AlH3 adsorbed on Al/Cu-terminated θ-CuAl2(101) / rev-vdW-DF2 / ΔZPVE on adsorption 0.08 eV / net charge of the adsorbed species by Bader analysis -0.39 e / adsorption-induced work function change at a coverage of one adsorbate per 1.41 nm² 0.10 eV / upper end of the adsorbate's harmonic vibrational spectrum 1859 cm^-1
hexagonal La₂O₃, La-site Ti, spin state with total moment 1 μB for defect charge +2 and 0 μB for defect charge +1 / DFT (r2SCAN) (remark: one charge would lose its carrier to a band) / ΔQ (+2/+1) 2.94 amu^½ Å / maximum displacement of any atom between the q = +2 and q = +1 geometries 0.13 Å
4H-SiC, Rh interstitial defect, 4H polytype, charge +2, spin 1/2, about Cs symmetry, nucleus: C with 4 Si at 1.86 to 2.01 Å and 1 Rh at 2.22 Å, 2.22 Å from the atom with the most spin / r2SCAN on HSE06 geometries (remark: in a test radical the isotropic part was over 25% off the all-electron value) / ¹³C Fermi contact term a 49.3 MHz / ¹³C anisotropic hyperfine parameter b (A∥ = a + 2b) 6.93 MHz
reaction Ti(CH3)(Cp)* → Ti(Cp)* + CH3* on Si/Ti-terminated C54-TiSi2(131) (axes a < b < c) / rev-vdW-DF2 (remark: this method missed its lab check) / activation energy from the adsorbed reactant 1.04 eV
zinc blende CdTe, Te-site Br / DD-RSH-CAM (remark: this method missed its lab check) / highest stable charge q 1 e / minimum stable charge state 0.00 e
amorphous Ga-Zn oxide (Ga:Zn = 5:1), Ga atom (bonded to 4 O; 3.06 Å from the defect) at interstitial H (charge -1; as H on metal; nearest metals Zn at 1.6 Å, Ga at 1.7 Å, Ga at 3.0 Å, Ga at 3.1 Å and Ga at 3.6 Å) / LAK on r2SCAN geometries (remark: such values missed their lab check; a learned potential made the glass; usually not the lowest form at this charge; the sign means little, as η is near 1) / ⁷¹Ga quadrupole coupling constant (C_Q) 13.6 MHz
the gas-phase ligand exchange NiCl2 + AlH(CH3)2 → NiHCl + Al(CH3)2Cl / PBE0-D3(BJ)//ωB97X-D3(BJ) (remark: not checked against measurements) / molar reaction enthalpy ΔrH at T = 298 K -27.0 kJ mol⁻¹
reaction Ir(MeCp)(cod)* → Ir(cyclo[CCH2CH2CHCHCH2CH2CH])(MeCp)* + H* on Ir(111) precovered with 3.7 N per nm², 1.61 nm² cell, cod: 1,5-cyclooctadiene / r2SCAN+rVV10//rev-vdW-DF2 (remark: the same calculation in rev-vdW-DF2 missed its lab check on clean surfaces' barriers) / activation energy from the adsorbed reactant 0.60 eV
TiO₂-terminated tetragonal SrTiO₃(001), initially clean, with 2.5 HCl nm⁻² adsorbed, 1.21 nm² surface cell / r2SCAN+rVV10 / average Bader charge, before surface modification, on surface Ti atoms that receive 1 added Cl 2.29 e / mean Bader charge of surface Ti bonded to 1 added Cl, after modification 2.29 e / mean Ti–O back-bond length before modification, for back bonds that stay intact, surface Ti bonded to 1 of the added Cl 1.929 Å / mean Ti–O back-bond length after modification, intact back bonds of surface Ti bonded to 1 added Cl 2.013 Å
(CH₃)₃CNH₂ adsorbed on Ru(0001) precovered with 1.3 cod per nm², 1.59 nm² cell, cod: 1,5-cyclooctadiene / rev-vdW-DF2 / shortest adsorbate-to-substrate N–Ru bond distance 2.25 Å / largest C-C bond length inside the adsorbate 1.54 Å / C–N bond distance in the adsorbate 1.50 Å
(100) facet of LiF, ligand transfer F* + WCl6 → Cl* + WFCl5, which hands Cl to a top Li atom (originally bonded to 5 F), 1.18 nm² surface cell / r2SCAN+rVV10 / Bader charge of the reacting F atom in the activated complex -0.71 e / Bader charge of the reacting W atom in the activated complex 2.63 e / Bader charge of the reacting Cl atom in the activated complex -0.62 e
acac(ads) + H₂O₂(ads) → Hacac(ads) + OOH(ads) on Pt(111), Hacac: acetylacetone (enol), acac: acetylacetonate / harmonic transition-state theory on RPBE//rev-vdW-DF2 (remark: a lower minimum lies just before the saddle) / 200 °C forward rate constant per site at unit coverages, log10(k/s⁻¹) 10.6 / 300 °C forward rate constant per site at unit coverages, log10(k/s⁻¹) 10.8 / 400 °C forward rate constant per site at unit coverages, log10(k/s⁻¹) 10.9
rearranged form of fluorinated α-Al2O3(1-102), with terminal F and bridging F, after replacing 1.6 O per nm² by 2 F each, 1.22 nm² surface cell / RPBE//r2SCAN+rVV10 (remark: a rebuilt layer, which a real surface needn't reach) / vacuum level shift relative to the unmodified surface, referenced to the electrostatic potential deep in the slab 1.05 eV
WCl₆ adsorbate on a tetragonal WSi₂(112) slab with Si termination and a pre-existing Cl adlayer of 6.4 atoms nm⁻², surface cell area 1.24 nm² / rev-vdW-DF2 (remark: this method missed its lab check on clean surfaces; the surface itself rearranges; it may split as it lands; a ligand has nearly left the adsorbed molecule; the layer has a lower arrangement that the search missed; may include a further rebuilding of the surface) / adsorption energy E_ads (negative = bound) -0.69 eV
zinc blende GaAs, complex of a Ga antisite on the As site and As-site Si, charge -1, Cs symmetry, local vibrational mode: the highest of 3 / DFT (r2SCAN) (remark: the structure may be metastable in r2SCAN; a nearby empty level may soften the modes too much) / harmonic vibrational wavenumber 390 cm^-1 / harmonic mode frequency ω (64-site supercell, Brillouin zone sampled at one point) 390 cm^-1 / harmonic vibrational frequency with silicon-30 substituted for the defect's silicon-28 atom 379 cm^-1
chlorine-terminated m-HfO₂(1̄11) with a Cl surface density of 9.2 nm⁻², reaction Hf(NH2)2* + Cl* + NH3(g) → Hf(NH2)3* + HCl(g) at a top Hf atom (originally bonded to 4 O and 3 Cl), 1.31 nm² surface cell / HSE06-D3(BJ)//r2SCAN+rVV10 (remark: not checked against measurements; includes the strain of a crowded layer; may include a rearrangement of the surface) / ΔE_uptake of the ligand 0.37 eV
gas-phase ion-pair formation e⁻ + Zr(NMe2)3(O2CH) → Zr(NMe2)2(O2CH)⁺ + NMe2⁻ + e⁻ / r2SCAN-D4//ωB97X-D3(BJ) (remark: not checked against measurements) / thermochemical threshold Eth(0 K) 8.35 eV
an O vacancy with added N near the interface of amorphous Al2O3 on amorphous InGa3Zn2O8, 0.3 Å into the amorphous InGa3Zn2O8 from interface 1 / TASK (remark: one site in one model; one charge is only metastable; the glass itself may hold the carrier; the passivant doesn't stay bonded at the defect; a nearby site is lower; a lower state of another sort isn't counted; includes a wider rearrangement of the stack; an unsure charge correction; its depth differs with its charge; the same calculation in HSE06 missed its lab check) / (+5/+4) charge transition level above the a-InGa₃Zn₂O₈ VBM -0.37 eV
CH₄ on Al-terminated Al₃Ti(110) with 8.6 preadsorbed CH₃ per nm², surface cell area 1.4 nm² / r2SCAN+rVV10//rev-vdW-DF2 (remark: the same calculation in rev-vdW-DF2 missed its lab check on clean surfaces; the surface itself rearranges; the layer rearranges into a lower form than its reference; an adsorbed state may be short-lived; the layer has a lower arrangement that the search missed; the layer is metastable) / adsorption energy E_ads (negative = bound) -0.13 eV / adsorption energy penalty vs. the clean surface (positive = weaker binding) -0.01 eV
Be substituted at the Ta position in non-crystalline Cu₅₀Ta₅₀, mean across local environments, one per site / RPBE on r2SCAN geometries (remark: not checked against measurements; a learned potential made the glass; only 2 sites gave a value) / substitutional energy with respect to bulk beryllium and bulk tantalum 0.50 eV
amorphous Ga2O3, Ga atom (bonded to 5 O; 2.79 Å from the defect) at interstitial H (charge +1; as a hydroxyl; nearest metals Ga at 2.4 Å, Ga at 2.5 Å, Ga at 2.8 Å, Ga at 3.0 Å and Ga at 3.1 Å) / LAK on r2SCAN geometries (remark: such values missed their lab check; a learned potential made the glass; includes a lasting rearrangement of the glass) / ⁷¹Ga quadrupole coupling constant (C_Q) -16.2 MHz
oxygen interstitial near the interface between orthorhombic Hf₀.₅Zr₀.₅O₂(100) and amorphous Al₂O₃, 0.6 Å into the orthorhombic Hf0.5Zr0.5O2 from interface 1, bonded to 1 Al + 1 Hf + 1 O + 1 Zr at charge +2, bonded to 1 Al + 1 Hf + 1 Zr at charge -2 / hybrid DFT (HSE06) (remark: one site in one model; the defect moves or rebonds away from this site; this method missed its lab check; includes rebonding) / ΔQ (+2/0) 18.5 amu^½ Å
amorphous ZnSnO₃ network, reaction Zn-O + NH3 → Zn-NH2 + H-O of one molecule with one Zn-O bond, at one 2.1 Å bond picked as typical, with the attacked Zn bonded to 6 O, and the leaving O to 3 Zn and 1 Sn at angles of 89°, 107° and 148° to the bond, at the transition state / r2SCAN+rVV10 (remark: a learned potential made the glass; other bonds change too) / QTAIM charge of the attacked Zn center 1.34 e / QTAIM charge of the leaving O atom -1.27 e / q_Bader(N of the molecule) -1.37 e / q_Bader(transferred H) 0.56 e
wurtzite-phase Al₀.₆₇Sc₀.₃₃N(0001) layer between two platinum (111) contacts held at the same potential, 8 cation planes thick, ordered alloy with zigzag chains of the rarer cation, fcc Pt strained to fit the film, abrupt single-domain model, with Ga in place of all the outermost cations at its top interface, at the top electrode / LDA on r2SCAN+rVV10 geometries (remark: the same calculation in r2SCAN+rVV10 missed its lab check; includes any change in the interface's bonding) / ferroelectric modulation of the electron barrier height (polarisation away from minus towards the electrode) -0.57 eV
TiN (Fm3̄m), Be hopping between interstitial positions / DFT (r2SCAN) (remark: not checked against measurements) / 3D migration barrier 1.95 eV / transition-state solution energy of Be, highest saddle, vs. elemental bulk Be 5.98 eV
aqueous cleavage of the Si-O bond of SiF3-OAl(OH)3⁻ (a cluster model of a silicate of Al) by water, associative reaction in pure water with 3 more waters included explicitly / r2SCAN-D4/SMD//B3LYP-D4 (remark: this method missed its lab check; in ωB97M-V/SMD it lies below a neighboring minimum, so is no barrier from that side; includes the metal's uptake of water; the metal may hold too few waters; forms with a further bridge, which can be much lower, were left out) / relative Gibbs energy of TS5 (H transfer, 25 °C, separated reactants = 0) 18.9 kJ mol⁻¹
C diffusion along the coincidence interface of Ru(0001) with Ta-terminated WC-type TaN(0001), 16:13 lattice match, 13.9° rotation, strains of 2.2% and 2.2% in TaN / RPBE (remark: the same calculation in r2SCAN missed its lab check; an idealized interface) / relative stability of the C interstitial (energy above the lowest-energy C state there) 0.00 eV
amorphous form of In₂O₃, In atom (bonded to 5 O at 2.06 to 2.36 Å), quenched structure 6, no defects / DFT (r2SCAN) (remark: such values missed their lab check, which had only other elements; a learned potential made the glass) / indium-115 quadrupolar coupling C_Q -302 MHz / asymmetry ηQ of the quadrupole coupling tensor 0.30
V_Ga near the interface of Si₃N₄ on the polar faces of Al₀.₂₅Ga₀.₇₅N, d = 3.2 Å from interface 1 on the Al₀.₂₅Ga₀.₇₅N side, metal-polar Al₀.₂₅Ga₀.₇₅N (0001) contacting Si₃N₄, 4×N coordination / hybrid DFT (HSE06) (remark: one site in one model; a metastable level; the defect moves or rebonds away from this site; includes a wider rearrangement of the stack; a broken-symmetry spin state; this method missed its lab check; includes rebonding) / ε_vert(+2→+1) − E_VBM(Al₀.₂₅Ga₀.₇₅N) 1.96 eV / E(q = +1, geometry of q = +2) − E(q = +1, relaxed geometry) 1.07 eV / ΔQ (+2/+1) 11.7 amu^½ Å
added Co atom in a-Hf₂Si₂O₅N₂, in charge state +2, EF = (E_VBM + E_CBM)/2, averaged over the most favourable site per cell / PBEsol on r2SCAN geometries (remark: not checked against measurements; a learned potential made the glass) / solution energy relative to bulk Co 2.16 eV / formation energy with μ_Co set to the energy of an isolated Co atom -3.66 eV
Sr/W co-substituted HfO₂ (monoclinic, P21/c) with cation fractions of 6.25% and 6.25%, respectively, 0 GPa, Hf₂₈Sr₂W₂O₆₄ quasirandom supercell, single configuration / hybrid DFT (HSE06) (remark: not checked against measurements) / one third of the trace of the optical dielectric tensor 4.33
low-cristobalite SiO₂(101) carrying 4.9 single silanol (≡Si–OH) sites per nm², etch step (*O)SiF3 + HCl(g) + NH3(g) → *OH + NH3(g) + SiClF3(g) (HCl breaking the last Si-O back bond, with NH3 as the proton's relay; once the site has reacted with 2 HF), 1.63 nm² surface cell / r2SCAN+rVV10 (remark: a proton is already shared or passed in the adsorbed state) / ΔZPE for co-adsorption of both molecules prior to reaction 0.30 eV